{"formula": "rutile vanadium(IV) oxide (100) surface", "case": "thickness t = 4.6 Å", "xc": "PBE+U", "remark": "doubtful", "density of states within about 0.2 eV of the Fermi level [states/eV per atom]": 0.792}
{"formula": "hexagonal diamond elemental silicon (11-20) surface", "sg": "#194", "case": "H-terminated 7.7 Å slab", "xc": "PBE0@PBE", "ionization energy [eV]": 5.63}
{"formula": "NiTeSe", "sg": "#156", "xc": "DFT-PBE", "remark": "doubtful: it includes the strain energy of another functional's geometry", "formation energy [eV/atom]": -0.20}
{"formula": "ordered OsGe0.25Sn0.75", "sg": "#146", "xc": "MACE-MPA-0 (machine-learned potential)", "formation energy [eV/atom]": 0.31}